Relaxed structures from a DFT study of an O vacancy near the interface of amorphous SiO2 on β-Ga2O3(010)

They can include metastable forms and reference structures, such as a clean host or a free molecule. Learned potentials proposed many of the starting structures, and made any amorphous part.

A periodic cell (Ga64O175Si40, charge +2), relaxed in HSE06:
279
Lattice="12.2476 0 0 -2.7362 11.2917 0 0 0 24.9266" pbc="T T T"
O 1.208 3.092 0.151
O 8.707 5.111 0.352
Ga 9.781 6.685 0.426
O 9.902 2.708 0.467
Ga 6.698 5.102 0.51
O 7.63 10.487 0.54
Ga 0.186 4.513 0.586
Ga 4.09 0.899 0.654
O 6.093 1.317 0.807
O 5.239 4.163 0.781
O 4.572 7.008 0.796
O 8.401 8.041 0.763
O 3.972 9.569 0.809
O 1.105 6.062 0.911
O 2.207 0.635 1.032
O 0.568 8.767 0.96
Ga 5.551 10.354 0.956
Ga -2.171 11.196 0.989
Ga 2.868 6.366 1.223
O -1.517 6.779 2.026
O -0.751 4.094 2.18
Ga 0.39 7.431 2.169
Ga 2.876 9.498 2.216
O -2.253 9.767 2.184
O -0.005 1.142 2.328
Ga 4.445 3.791 2.295
O 6.894 5.873 2.29
Ga 7.065 1.497 2.388
O 3.77 2.087 2.382
O 7.812 3.184 2.415
Ga 9.724 3.348 2.397
Ga 5.631 7.188 2.407
O 6.326 8.9 2.375
O 1.774 10.912 2.367
O 8.338 0.16 2.488
Ga 1.875 1.728 2.48
O 3.144 5.09 2.516
O 2.415 7.666 2.525
Ga 8.26 9.03 2.469
Ga 0.276 4.257 3.703
Ga 7.213 4.56 3.735
Ga 9.874 6.517 3.674
Ga -1.105 9.898 3.685
Ga 11.218 0.838 3.788
O 9.995 2.205 3.846
O 9.215 4.78 3.756
O 8.598 7.832 3.843
O 0.015 8.459 3.762
O 3.957 9.591 3.835
O 2.264 0.351 3.908
Ga 4.293 0.632 3.882
O 6.105 1.27 3.925
O 1.522 2.926 3.871
O 5.401 3.954 3.892
O 0.872 5.998 3.882
O 4.708 6.884 3.948
Ga 5.772 10.176 3.906
O 7.809 10.382 3.882
Ga 2.857 6.276 4.004
O -0.735 4 5.228
Ga 9.687 3.39 5.35
O -1.458 6.677 5.282
Ga 0.357 7.319 5.3
O -2.07 9.636 5.284
O 8.342 0.017 5.447
O -0.067 1.034 5.358
Ga 7.119 1.383 5.43
Ga 1.775 1.639 5.357
O 3.753 1.919 5.395
O 7.747 3.125 5.414
Ga 4.377 3.685 5.397
O 6.986 5.632 5.385
O 2.346 7.577 5.439
O 6.339 8.765 5.409
Ga 8.337 9.028 5.361
Ga 2.991 9.341 5.355
O 1.743 10.678 5.407
O 3.141 5.055 5.481
Ga 5.751 6.984 5.455
Ga 0.317 4.149 6.675
O 9.232 4.681 6.839
Ga 9.793 6.45 6.807
O 8.575 7.823 6.848
Ga -1.078 9.773 6.822
O 2.275 0.241 6.886
Ga 4.261 0.523 6.923
Ga 11.184 0.794 6.869
O 6.078 1.128 6.93
O 10.016 2.195 6.876
O 1.524 2.77 6.875
Ga 7.218 4.397 6.873
O 0.924 5.907 6.94
O 0.123 8.397 6.894
O 3.981 9.482 6.923
Ga 5.819 10.077 6.89
O 7.829 10.332 6.891
O 5.329 3.861 6.983
Ga 2.871 6.247 6.954
O 4.745 6.761 7.006
Ga 1.758 1.435 8.331
Ga 9.874 3.356 8.335
O -0.521 4.009 8.302
Ga 8.353 9.038 8.324
O -0.083 0.898 8.416
O 3.74 1.822 8.434
O 7.725 3.016 8.396
O 6.983 5.564 8.443
O -1.486 6.608 8.387
Ga 0.353 7.211 8.421
O 6.361 8.768 8.441
O -2.056 9.554 8.38
O 5.592 11.288 8.422
Ga 7.037 1.302 8.469
Ga 4.36 3.583 8.527
Ga 5.822 6.976 8.498
O 2.384 7.505 8.457
Ga 2.99 9.283 8.46
O 1.739 10.618 8.5
O 2.946 4.848 8.595
Ga 1.04 4.27 9.269
O 9.243 4.599 9.619
O 1.411 2.615 9.769
O 8.539 7.78 9.802
O 2.26 0.121 9.937
Ga 7.255 4.29 9.865
Ga 9.705 6.372 9.86
Ga -1.076 9.665 9.937
Ga 5.817 10.101 9.856
O 7.808 10.386 9.946
Ga 4.174 0.533 10.005
Ga 11.27 0.809 10.02
O 6.044 1.067 10.027
O 10.298 2.34 10.024
O 0.983 5.899 10.004
O 4.775 6.901 9.992
O -0.094 8.147 10.04
O 3.968 9.555 10.001
O 5.444 3.718 10.054
Ga 2.94 6.288 10.066
O 3.595 1.851 11.325
O 7.941 3.15 11.343
Ga 9.725 3.628 11.281
Ga 8.157 8.822 11.293
Ga 1.768 1.826 11.393
O 7.033 5.691 11.443
O 2.41 7.535 11.429
O -2.314 9.593 11.399
O 8.239 0.18 11.5
Ga 7.043 1.563 11.497
O 3.711 5.088 11.451
O 0.106 0.841 11.624
Ga 5.237 6.237 11.641
O 6.299 9.14 11.563
Ga 3.056 9.228 11.6
Ga 4.434 3.419 11.677
O 9.679 5.71 11.673
Ga 0.582 7.147 11.664
O 1.597 10.389 11.783
O 1.427 3.278 12.424
Si 8.291 6.145 12.472
Si -2.212 10.787 12.496
Si 5.572 10.22 12.585
O 5.789 2.038 12.735
O 0.175 5.636 12.654
O 8.266 7.704 12.718
O -0.042 8.505 12.709
O 10.906 3.316 12.773
O -0.684 11.077 12.907
O 4.129 9.705 12.972
Si 0.546 9.951 12.997
Si 0.271 4.13 13.081
O 4.962 6.715 13.34
O 4.85 4.066 13.644
O 9.034 10.445 13.68
O 8.268 5.294 13.818
O 6.443 10.752 13.804
Si 5.749 2.762 14.185
Si 4.55 5.577 14.386
Si 10.894 2.854 14.453
O 1.111 9.98 14.499
O 0.05 3.638 14.64
Si 7.811 10.973 14.614
O 10.838 1.278 14.745
O 7.219 3.11 14.69
O 3.005 5.544 14.865
Si 8.276 4.274 15.055
O 9.695 3.555 15.202
O 4.976 1.977 15.325
O 5.617 5.569 15.574
O 1.301 7.507 15.621
Si 1.277 9.127 15.871
O 7.676 10.094 15.938
Si 2.327 6.339 16.127
O 7.962 5.01 16.433
O 7.191 7.5 16.446
O 5.207 9.212 16.511
O 2.696 9.567 16.489
Si 6.699 5.991 16.7
O 3.606 7.113 16.759
Si 6.779 9.023 16.783
Si 4.624 2.12 16.905
O 3.117 1.575 17.029
O 0.158 9.525 16.961
O 1.636 5.276 17.147
Si 3.844 8.669 17.166
O 4.726 3.673 17.362
O 5.625 1.279 17.855
O 6.13 5.692 18.181
O 0.838 1.939 18.322
O 6.95 9.234 18.346
O 10.558 2.185 18.383
Si 2.364 1.46 18.455
O 8.014 2.028 18.507
O 8.827 11.026 18.483
Si 0.004 9.731 18.567
Si 5.294 4.408 18.714
Si 1.108 5.503 18.689
O -0.498 5.402 18.788
O 3.733 8.671 18.781
Si 11.767 1.276 18.94
O 1.608 7.009 18.94
O -0.413 11.232 18.935
O -1.159 8.725 19.021
Si 6.531 1.788 19.11
Si 9.286 2.708 19.23
O 9.409 4.311 19.344
O 1.357 9.489 19.416
Si 7.865 10.046 19.363
O 3.152 2.396 19.497
O 6.113 3.295 19.548
Si 2.382 8.255 19.591
O 4.13 4.858 19.727
O 1.643 4.496 19.843
Si 10.566 5.303 19.887
O 9.852 6.714 20.102
Si 10.135 8.28 20.227
O 8.714 9 20.21
O 6.401 0.763 20.342
Si 3.03 3.799 20.308
O 6.944 10.891 20.373
O 11.687 1.236 20.571
O 9.284 2.159 20.75
O 2.682 7.847 21.105
Si 10.197 0.903 21.203
O -1.029 4.895 21.329
O -1.437 8.684 21.635
Si 5.736 0.41 21.786
O 4.222 0.953 21.814
O 3.244 3.43 21.867
O 3.21 10.134 22.116
Si 2.853 8.612 22.51
O 10.089 0.642 22.74
Si 3.429 2.029 22.755
Si 11.072 4.239 22.778
O 6.543 1.221 22.928
O -0.251 2.923 22.873
O 1.902 1.478 22.958
O 9.503 3.822 22.962
O 4.064 7.777 23.248
Si -1.901 8.736 23.162
O 1.501 8.456 23.386
O 8.801 9.313 23.359
O 10.307 7.271 23.776
Si 0.756 2.12 23.851
O 6.345 6.276 24.049
O -0.889 9.695 23.982
O 4.062 2.207 24.2
O -0.925 5.022 24.185
Si 5.266 7.436 24.234
O 6.208 8.81 24.332
Si 6.997 1.549 24.396
O 7.475 3.124 24.403
Si 0.698 9.435 24.441
O 1.528 10.775 24.45
O -0.156 0.891 24.512
Ga 10.192 0.943 24.478
Si 8.98 3.71 24.457
Si 7.799 9.089 24.574
O 8.32 0.626 24.76

A periodic cell (Ga64O175Si40, charge +1, net moment 1 μB), relaxed in HSE06:
279
Lattice="12.2476 0 0 -2.7362 11.2917 0 0 0 24.9266" pbc="T T T"
O 1.215 3.11 0.166
O 8.705 5.124 0.332
Ga 9.796 6.693 0.405
O 9.909 2.723 0.466
Ga 6.704 5.128 0.503
O 7.647 10.5 0.539
Ga 0.192 4.528 0.62
Ga 4.092 0.895 0.663
O 5.246 4.181 0.747
O 8.413 8.053 0.749
O 6.1 1.322 0.805
O 4.576 7.026 0.779
O 3.969 9.589 0.802
O 1.109 6.085 0.893
O 0.518 8.769 0.946
O 2.202 0.65 1.02
Ga 5.554 10.359 0.966
Ga -2.175 11.21 1
Ga 2.868 6.392 1.216
O -1.517 6.784 2.008
O -0.737 4.106 2.208
Ga 0.391 7.442 2.178
Ga 2.887 9.52 2.222
O -2.249 9.778 2.182
O -0.009 1.16 2.32
Ga 4.446 3.809 2.261
O 6.901 5.889 2.271
Ga 7.07 1.514 2.39
O 3.768 2.106 2.357
O 7.82 3.198 2.39
Ga 9.733 3.373 2.4
Ga 5.638 7.202 2.391
O 6.329 8.917 2.351
O 1.769 10.927 2.355
O 8.341 0.174 2.487
Ga 1.874 1.749 2.472
O 3.153 5.114 2.497
O 2.41 7.693 2.506
Ga 8.264 9.048 2.464
Ga 7.221 4.561 3.727
O 9.225 4.797 3.735
Ga 9.878 6.535 3.664
Ga -1.101 9.907 3.691
Ga 11.221 0.854 3.785
O 10.008 2.227 3.837
Ga 0.265 4.267 3.768
O 8.602 7.852 3.833
O 0.008 8.464 3.763
O 3.954 9.613 3.832
O 2.26 0.365 3.892
Ga 4.287 0.642 3.881
O 6.101 1.279 3.918
O 1.519 2.937 3.864
O 5.405 3.963 3.85
O 0.868 6.014 3.862
O 4.707 6.911 3.921
Ga 5.773 10.193 3.913
O 7.811 10.401 3.865
Ga 2.856 6.294 4.002
Ga 9.702 3.401 5.349
O -0.714 4.007 5.306
O 6.986 5.662 5.341
O -1.462 6.684 5.271
Ga 0.364 7.316 5.321
O -2.069 9.659 5.284
O 8.329 0.031 5.443
O -0.07 1.045 5.352
Ga 7.115 1.407 5.429
Ga 1.765 1.658 5.354
O 3.749 1.933 5.37
O 7.743 3.148 5.361
Ga 4.381 3.696 5.358
Ga 5.759 7.018 5.424
O 2.346 7.591 5.417
O 6.344 8.798 5.375
Ga 8.345 9.048 5.36
Ga 2.979 9.351 5.352
O 1.727 10.689 5.396
O 3.159 5.071 5.452
O 9.938 2.149 6.824
Ga 0.327 4.181 6.813
Ga 7.203 4.436 6.833
O 9.182 4.693 6.804
Ga 9.79 6.451 6.797
O 8.57 7.828 6.832
Ga -1.074 9.806 6.829
O 2.264 0.285 6.889
Ga 4.238 0.545 6.915
Ga 11.175 0.809 6.862
O 6.065 1.128 6.919
O 1.529 2.804 6.852
O 5.372 3.83 6.915
O 0.919 5.935 6.911
O 0.11 8.416 6.89
O 3.964 9.509 6.915
Ga 5.809 10.085 6.886
O 7.826 10.341 6.882
Ga 2.91 6.218 6.977
O 4.765 6.827 6.958
Ga 1.74 1.58 8.322
Ga 9.724 3.295 8.296
O -0.717 3.949 8.284
Ga 8.34 9.036 8.316
O -0.08 0.937 8.402
O 3.733 1.872 8.43
O 7.716 3 8.377
O 6.939 5.553 8.427
O -1.49 6.605 8.373
Ga 0.372 7.186 8.413
O 2.354 7.521 8.437
O 6.344 8.766 8.42
Ga 2.96 9.279 8.446
O -2.071 9.572 8.373
O 5.584 11.285 8.418
Ga 7.021 1.287 8.462
Ga 4.415 3.627 8.488
O 3.228 5.022 8.485
Ga 5.78 6.971 8.495
O 1.725 10.641 8.485
O 9.192 4.612 9.591
O 1.375 2.76 9.766
Ga 9.695 6.372 9.844
O 8.514 7.767 9.782
Ga 5.794 10.079 9.839
O 2.241 0.156 9.934
Ga 0.166 4.147 9.897
Ga 7.266 4.309 9.88
O 0.944 5.835 9.947
Ga -1.072 9.679 9.919
O 7.796 10.356 9.918
Ga 4.165 0.553 9.975
Ga 11.245 0.773 9.986
O 6.046 1.065 10.027
O 10.186 2.243 9.973
O 5.483 3.686 10.038
Ga 2.919 6.156 10.006
O 4.761 6.924 10.006
O -0.097 8.153 10.015
O 3.944 9.559 9.982
Ga 9.817 3.64 11.229
Ga 1.758 1.829 11.313
O 3.59 1.83 11.311
Ga 8.142 8.807 11.277
O 7.997 3.168 11.351
O 3.726 5.036 11.44
O 2.412 7.457 11.377
O 9.919 9.576 11.377
O 8.218 0.17 11.501
Ga 7.079 1.597 11.472
O 7.013 5.683 11.46
O 6.287 9.139 11.547
O 0.091 0.825 11.582
Ga 4.464 3.38 11.638
Ga 5.207 6.237 11.634
Ga 0.588 7.085 11.609
Ga 3.034 9.161 11.565
O 9.669 5.744 11.658
O 1.574 10.322 11.769
O 1.404 3.177 12.484
Si 8.282 6.145 12.467
Si -2.232 10.778 12.466
Si 5.54 10.204 12.57
O 5.796 2.094 12.701
O 0.209 5.576 12.652
O 8.233 7.706 12.719
O -0.039 8.419 12.696
O 10.88 3.275 12.83
O 4.104 9.659 12.942
O -0.705 11.007 12.901
Si 0.521 9.879 12.97
Si 0.253 4.069 13.099
O 4.927 6.715 13.336
O 8.992 10.46 13.643
O 4.845 4.077 13.687
O 8.288 5.305 13.826
O 6.397 10.731 13.807
Si 5.75 2.778 14.176
Si 4.54 5.583 14.394
Si 10.872 2.838 14.494
O 1.082 9.927 14.48
Si 7.775 10.964 14.596
O 7.217 3.12 14.693
O 0.034 3.616 14.678
O 10.793 1.261 14.787
O 2.995 5.53 14.878
Si 8.277 4.282 15.058
O 4.998 1.95 15.308
O 9.685 3.554 15.255
O 5.604 5.634 15.588
O 1.269 7.472 15.638
Si 1.25 9.096 15.855
O 7.657 10.079 15.921
Si 2.303 6.311 16.134
O 7.948 5.016 16.436
O 7.216 7.512 16.519
O 5.178 9.163 16.47
O 2.669 9.542 16.475
Si 6.697 6.004 16.714
O 3.569 7.088 16.786
Si 6.75 9.033 16.779
Si 4.637 2.103 16.883
O 0.136 9.508 16.946
O 3.127 1.565 17.017
O 1.622 5.243 17.158
Si 3.817 8.648 17.154
O 4.74 3.658 17.341
O 5.63 1.265 17.847
O 6.123 5.685 18.192
O 0.839 1.93 18.305
O 6.853 9.332 18.334
Si 2.365 1.449 18.438
O 10.558 2.185 18.384
O 8.014 2.023 18.51
Si -0.018 9.715 18.549
O 8.822 11.025 18.496
Si 5.287 4.395 18.7
Si 1.101 5.481 18.696
O -0.505 5.386 18.796
O 3.712 8.674 18.771
Si 11.769 1.278 18.939
O -0.422 11.22 18.916
O 1.603 6.985 18.95
O -1.193 8.719 18.995
Si 6.528 1.779 19.105
Si 9.285 2.704 19.233
O 9.406 4.306 19.357
O 1.326 9.465 19.407
Si 7.832 10.055 19.356
O 3.148 2.379 19.489
O 6.101 3.284 19.543
Si 2.367 8.244 19.585
O 4.115 4.841 19.705
O 1.631 4.472 19.852
Si 10.565 5.294 19.901
O 9.846 6.702 20.106
O 8.656 8.943 20.141
Si 10.1 8.273 20.198
O 6.399 0.758 20.339
Si 3.026 3.781 20.302
O 6.961 10.892 20.413
O 11.697 1.253 20.57
O 9.285 2.157 20.753
O 2.674 7.847 21.101
Si 10.213 0.918 21.217
O -1.02 4.907 21.343
O -1.485 8.717 21.598
Si 5.737 0.408 21.786
O 4.223 0.95 21.812
O 3.256 3.423 21.859
O 3.206 10.132 22.105
Si 2.852 8.612 22.506
O 10.108 0.676 22.755
Si 3.435 2.027 22.758
Si 11.084 4.257 22.797
O 6.548 1.211 22.927
O -0.229 2.95 22.884
O 1.905 1.49 22.964
O 9.516 3.831 22.962
Si -1.915 8.75 23.136
O 4.075 7.788 23.23
O 8.792 9.331 23.344
O 1.506 8.453 23.388
O 10.293 7.278 23.74
Si 0.767 2.137 23.867
O -0.885 9.701 23.938
O 6.354 6.297 24.033
O 4.073 2.203 24.198
O -0.925 5.036 24.21
Si 5.273 7.454 24.224
O 6.212 8.83 24.327
Si 7.005 1.547 24.395
O 7.484 3.118 24.384
Si 0.688 9.435 24.434
O 1.521 10.775 24.447
O -0.149 0.908 24.516
Ga 10.199 0.958 24.497
Si 8.981 3.716 24.454
Si 7.804 9.104 24.571
O 8.328 0.626 24.758

A periodic cell (Ga64O175Si40), relaxed in HSE06:
279
Lattice="12.2476 0 0 -2.7362 11.2917 0 0 0 24.9266" pbc="T T T"
O 1.22 3.114 0.151
O 8.749 5.143 0.353
O 9.945 2.743 0.458
Ga 6.73 5.115 0.531
Ga 9.785 6.74 0.472
O 7.631 10.511 0.534
Ga 0.218 4.546 0.618
Ga 4.113 0.907 0.689
O 6.119 1.361 0.834
O 5.262 4.184 0.783
O 4.602 7.044 0.789
O 8.413 8.081 0.776
O 4 9.624 0.81
O 1.128 6.105 0.904
O 2.219 0.68 1.033
O 0.515 8.782 0.973
Ga 5.583 10.393 0.997
Ga -2.154 11.236 1.023
Ga 2.886 6.421 1.225
O -1.506 6.818 2.05
O -0.711 4.14 2.216
Ga 0.41 7.458 2.217
Ga 2.913 9.557 2.231
O -2.234 9.806 2.197
O 0.004 1.194 2.325
Ga 4.462 3.841 2.306
O 6.928 5.911 2.281
Ga 7.098 1.552 2.412
O 3.78 2.138 2.381
O 7.848 3.236 2.392
Ga 9.761 3.419 2.411
Ga 5.666 7.226 2.4
O 6.342 8.949 2.361
O 1.792 10.966 2.361
O 8.363 0.209 2.512
Ga 1.886 1.783 2.486
O 3.171 5.151 2.512
O 2.434 7.729 2.507
Ga 8.273 9.092 2.488
O 9.25 4.835 3.747
Ga 9.882 6.58 3.701
Ga -1.082 9.946 3.714
Ga 11.239 0.898 3.798
O 10.037 2.277 3.849
Ga 0.275 4.314 3.802
Ga 7.246 4.588 3.757
O 0.028 8.506 3.787
O 3.963 9.653 3.841
O 2.276 0.409 3.899
Ga 4.302 0.692 3.888
O 6.119 1.324 3.929
O 1.525 2.979 3.867
O 5.423 4.003 3.888
O 0.871 6.065 3.854
O 4.732 6.948 3.927
O 8.609 7.899 3.853
Ga 5.784 10.226 3.943
O 7.827 10.448 3.871
Ga 2.873 6.341 4.011
O 7.023 5.71 5.344
O -1.463 6.732 5.298
O -2.05 9.717 5.302
O -0.048 1.09 5.358
Ga 7.136 1.457 5.44
Ga 1.779 1.717 5.366
O 3.762 1.992 5.383
O 7.77 3.199 5.357
Ga 9.735 3.448 5.372
Ga 4.4 3.756 5.411
O -0.687 4.058 5.354
Ga 5.785 7.058 5.435
Ga 0.364 7.354 5.357
O 2.352 7.636 5.415
O 6.353 8.846 5.373
Ga 8.361 9.109 5.383
Ga 2.98 9.398 5.361
O 1.739 10.747 5.395
O 8.342 0.076 5.456
O 3.162 5.12 5.45
O 9.987 2.206 6.835
O 1.53 2.881 6.849
O 9.234 4.727 6.834
Ga 9.779 6.507 6.827
O 8.578 7.891 6.835
O 2.284 0.359 6.899
Ga 4.259 0.615 6.915
Ga 11.203 0.85 6.875
O 6.084 1.198 6.923
Ga 0.31 4.242 6.912
Ga 7.229 4.485 6.85
O 0.894 5.995 6.896
O 0.105 8.462 6.911
O 3.962 9.557 6.916
Ga -1.053 9.871 6.855
Ga 5.812 10.123 6.909
O 7.838 10.393 6.881
O 5.382 3.911 6.963
Ga 2.914 6.273 6.975
O 4.786 6.857 6.955
Ga 1.764 1.697 8.306
O 7.746 3.078 8.325
Ga 9.773 3.345 8.321
Ga 8.342 9.075 8.342
O 8.317 0.04 8.417
O -0.024 0.975 8.398
O 3.75 1.968 8.45
O -0.66 3.958 8.437
O 3.149 5.071 8.45
O 7.09 5.671 8.378
O -1.513 6.616 8.398
Ga 0.351 7.192 8.438
O 2.347 7.576 8.412
O 6.336 8.812 8.402
Ga 2.947 9.335 8.448
O -2.06 9.627 8.385
Ga 7.056 1.365 8.467
Ga 5.815 7.001 8.495
O 1.72 10.707 8.461
Ga 4.424 3.758 8.578
O 1.429 2.734 9.835
Ga 7.295 4.356 9.841
O 9.283 4.543 9.773
O 8.531 7.795 9.768
Ga 4.193 0.657 9.933
O 10.13 2.121 9.864
O 0.888 5.873 9.915
Ga 9.709 6.373 9.9
Ga -1.082 9.688 9.942
Ga 5.792 10.13 9.851
O 7.818 10.361 9.876
O 2.282 0.156 9.984
Ga 11.287 0.743 9.965
O 6.01 1.16 9.975
Ga 2.867 6.252 9.96
O 4.773 6.881 9.979
O -0.078 8.204 10.01
O 3.941 9.601 9.968
Ga 0.176 4.116 10.119
O 5.473 4.097 10.051
O 7.746 3.072 11.202
Ga 9.57 3.217 11.239
Ga 1.813 1.614 11.268
O 2.395 7.543 11.304
Ga 8.132 8.768 11.29
O 3.66 1.838 11.378
O 3.5 5.067 11.366
O 7.207 5.711 11.372
Ga 5.286 5.795 11.378
O 9.904 9.589 11.39
O 8.148 0.124 11.475
Ga 6.92 1.507 11.544
O 6.309 9.16 11.496
O 0.08 0.824 11.612
Ga 0.6 7.155 11.602
Ga 3.077 9.188 11.576
O 9.831 6.058 11.704
O 1.625 10.347 11.825
Ga 3.544 3.482 12.148
Si 8.386 6.223 12.463
Si -2.236 10.765 12.501
O 1.751 3.119 12.561
Si 0.4 4.121 12.612
Si 5.562 10.177 12.562
O 0.608 5.682 12.726
O -0.06 8.476 12.692
O 9.852 2.413 12.805
O 8.16 7.763 12.798
O -0.692 11.052 12.872
O 5.925 1.534 13.019
O 4.165 9.556 12.973
Si 0.545 9.914 12.98
O 5.09 6.312 13.135
O 4.691 3.778 13.697
O 9.053 10.436 13.714
O 8.405 5.3 13.774
O 6.451 10.673 13.786
O -0.329 3.468 13.904
Si 5.777 2.546 14.214
Si 10.578 2.627 14.214
Si 4.587 5.407 14.324
O 1.048 9.947 14.515
O 7.152 3.213 14.645
Si 7.794 10.911 14.634
O 3.044 5.51 14.826
O 10.802 1.179 14.925
Si 8.317 4.271 15.001
O 9.69 3.49 15.24
O 5.069 1.843 15.453
O 5.588 5.463 15.562
O 1.308 7.465 15.608
Si 1.249 9.083 15.86
O 7.668 9.992 15.939
Si 2.353 6.303 16.077
O 7.982 5.009 16.389
O 7.098 7.443 16.431
O 5.176 9.222 16.539
O 2.658 9.533 16.503
Si 6.679 5.915 16.664
O 3.609 7.087 16.747
Si 6.745 8.969 16.782
Si 4.646 2.035 16.982
O 0.134 9.457 16.971
O 3.128 1.507 17.074
O 1.659 5.248 17.119
Si 3.819 8.642 17.164
O 4.728 3.593 17.419
O 5.605 1.203 17.981
O 6.141 5.621 18.166
O 0.839 1.881 18.341
O 10.56 2.116 18.398
O 6.942 9.162 18.352
Si 2.361 1.399 18.488
O 8.013 1.994 18.537
O 8.826 10.956 18.493
Si -0.016 9.672 18.57
Si 5.31 4.357 18.738
Si 1.126 5.459 18.659
O -0.482 5.365 18.767
O 3.717 8.635 18.784
Si 11.768 1.206 18.944
O 1.624 6.954 18.961
O -1.181 8.668 19.023
O -0.433 11.169 18.962
Si 6.548 1.754 19.179
Si 9.301 2.658 19.243
O 9.439 4.259 19.355
O 1.333 9.434 19.426
Si 7.852 9.98 19.364
O 3.145 2.333 19.537
O 6.129 3.266 19.606
Si 2.376 8.217 19.601
O 4.138 4.814 19.741
O 1.652 4.442 19.812
Si 10.596 5.258 19.88
O 9.857 6.655 20.108
Si 10.123 8.224 20.234
O 8.696 8.933 20.221
Si 3.033 3.756 20.313
O 6.456 0.739 20.419
O 6.945 10.838 20.381
O 11.698 1.165 20.577
O 9.304 2.112 20.766
O 2.678 7.845 21.125
Si 10.208 0.848 21.214
O -0.977 4.864 21.315
O -1.441 8.636 21.633
Si 5.759 0.398 21.845
O 4.245 0.942 21.842
O 3.249 3.415 21.877
O 3.234 10.122 22.162
Si 2.874 8.597 22.535
O 10.101 0.593 22.753
Si 3.446 2.021 22.779
Si 11.117 4.231 22.777
O -0.239 2.891 22.864
O 6.554 1.227 22.975
O 1.92 1.472 22.978
O 9.537 3.848 22.959
O 4.097 7.756 23.237
Si -1.878 8.731 23.168
O 1.539 8.444 23.433
O 8.83 9.32 23.365
O 10.333 7.279 23.812
Si 0.775 2.125 23.868
O -0.848 9.708 23.933
O 6.377 6.271 24.049
O 4.084 2.211 24.216
O -0.849 5.022 24.161
Si 5.305 7.437 24.229
O 6.238 8.811 24.298
Si 7.025 1.585 24.43
O 7.509 3.158 24.402
O -0.139 0.897 24.522
Ga 10.211 0.97 24.483
Si 9.018 3.744 24.459
Si 0.711 9.44 24.462
O 1.543 10.781 24.473
Si 7.814 9.114 24.573
O 8.348 0.669 24.786
